First-principles data

We ran PET-OMAD-S+D3(BJ) (machine-learned potential) on In<sub>2</sub>Al<sub>5</sub>Sb<sub>4</sub>As<sub>3</sub> [R3m] (at 3 GPa) (remark: without LO-TO splitting) and found that its top zone-centre optical mode is 383 1/cm.
When BaAgSn [P63/mmc] is calculated with r2SCAN+SOC, the lowest optical-branch frequency at the BZ center (negative for an imaginary mode) is 47.06 1/cm.
We ran vdW-DF2 on RuIrGeSi [P4mm] (remark: doubtful: it includes the strain energy of another functional's geometry) and found that its E<sub>form</sub> is 0.1 eV atom⁻¹.
We ran PET-MAD-S 1.6 (machine-learned potential) on ordered Si<sub>0.5</sub>Ge<sub>0.5</sub> [I2<sub>1</sub>2<sub>1</sub>2<sub>1</sub>] and found that its κ<sub>l</sub>,avg (300 K) is 36.60 W/(m K) and its isotopically pure lattice thermal conductivity κ<sub>pure</sub> at 300 K, averaged over x, y and z is 40.86 W/(m K).
We ran PBEsol on SrLa<sub>2</sub>SnO<sub>6</sub> [R-3] and found that its lowest optical-branch frequency at the BZ center (negative for an imaginary mode) is 114.1 1/cm, its one-third of the trace of the high-frequency dielectric tensor is 4.367, its n<sub>avg</sub> (long-wavelength limit, mean over directions) is 2.090 and its linear birefringence (e-ray index minus o-ray index) is -0.077.
When Sr<sub>2</sub>Au<sub>2</sub>HfSe<sub>5</sub> [C2/m] is calculated with PBEsol (remark: without LO-TO splitting), the top zone-centre optical mode is 195 1/cm.
When MgGa<sub>2</sub>SnAs<sub>4</sub> [I-42m] is calculated with PBE0, the G<sub>VRH</sub> is 34.05 GPa, the E<sub>VRH</sub> is 86.51 GPa, the elastic stiffness constant C<sub>11</sub> is 91.79 GPa, the elastic stiffness constant C<sub>12</sub> is 47.12 GPa, the elastic stiffness constant C<sub>13</sub> is 47.24 GPa and the elastic stiffness constant C<sub>33</sub> is 98.01 GPa.
When Cd2HgZnSe4 [P3m1] is calculated with PET-MAD-S 1.6+D3(BJ) (machine-learned potential), the bulk modulus K is 52 GPa.
When SnGe5N8 [F-43m] (+0.8% biaxial strain in the (001) plane) is calculated with PBEsol, the lowest optical-branch frequency at the BZ center (negative for an imaginary mode) is 142.7 1/cm, the κ<sub>l</sub>,avg (300 K) is 28.83 W/(m K), the κ<sub>L</sub> (⊥ c, 300 K) is 27.82 W/(m K) and the isotopically pure lattice thermal conductivity κ<sub>pure</sub> at 300 K, averaged over x, y and z is 30.21 W/(m K).
We ran PET-OMAD-S (machine-learned potential) on dilithium oxide [Fm-3m] (+1.6% uniaxial strain along [110]) and found that its κ<sub>l</sub>,avg (300 K) is 17.14 W/(m K) and its isotopically pure lattice thermal conductivity κ<sub>pure</sub> at 300 K, averaged over x, y and z is 17.58 W/(m K).
When Sb<sub>3</sub>AsN<sub>4</sub>O<sub>4</sub> [P1] is calculated with HSE06, the orientationally averaged effective hole mass (harmonic average) is 2.503 m_e and the enthalpy of mixing ΔH<sub>mix</sub> from the Cc end members SbNO and AsNO is 0.192 meV/atom.
We ran HSE06 on InAl<sub>3</sub>P<sub>3</sub>As [Pmm2] and found that its theoretical lowest direct bandgap is 2.234 eV.
We ran LDA on Sn<sub>2</sub>CSi [R3m] and found that its E<sub>form</sub> is 0.6 eV atom⁻¹.
When NbAlCo<sub>4</sub> [F-43m] is calculated with WC, the density of states within about 0.2 eV of the Fermi energy is 1.228 states/eV per atom and the highest spin magnetic moment among all atomic sites is 0.001 μB.
When CoPdAg<sub>2</sub>In [P3m1] (+0.8% biaxial strain in the (0001) plane) is calculated with TASK, the density of states within about 0.2 eV of the Fermi energy is 0.488 states/eV per atom, the spin polarization around the Fermi energy is -30.83 % and the highest spin magnetic moment among all atomic sites is 2.203 μB.
We ran rVV10 on Co<sub>5</sub>SbTe<sub>2</sub> [I4/mmm] and found that its E<sub>form</sub> is 0.1 eV atom⁻¹.
When BaNi<sub>2</sub>Cd [R-3m] is calculated with PET-OMat-S (machine-learned potential) (remark: without LO-TO splitting), the top zone-centre optical mode is 218 1/cm.
We ran HSE06 on Hf<sub>4</sub>Ni [I4/m] (at 6 GPa) and found that its theoretical band-gap energy is 0.0 eV.
We ran WC on YHOSe [P2<sub>1</sub>/m] (-4.5% biaxial strain in the (001) plane) and found that its volume is 16 Å^3/atom.
We ran LDA on InPt<sub>2</sub>Te<sub>3</sub> [P-3m1] and found that its density of states within about 0.2 eV of the Fermi energy is 0.419 states/eV per atom.
When HfAl<sub>2</sub> [P6/mmm] is calculated with HISS, the density of states within about 0.4 eV of the Fermi energy is 0.372 states/eV per atom and the largest normal-mode wavenumber at the simulation cell's Brillouin-zone center is 436.3 1/cm.
We ran HSE06 on MoCrB<sub>2</sub> [Amm2] and found that its E<sub>form</sub> is -0.2 eV atom⁻¹.
We ran HSE06 on Y<sub>2</sub>ScInN<sub>4</sub> [P4/mmm] (remark: doubtful) and found that its orientationally averaged effective hole mass (harmonic average) is 0.515 m_e.
We ran HSEsol on RuAg [Pmma] and found that its theoretical band-gap energy is 0.0 eV.